First-principles data

Calculations on wurtzite SiGe (P63mc) (+2.4% biaxial strain in the (0001) plane) with DFT-PBE (remark: doubtful: the gap is so narrow that the bands may be crossed or inverted) yield a calculated smallest direct gap of 0.074 eV.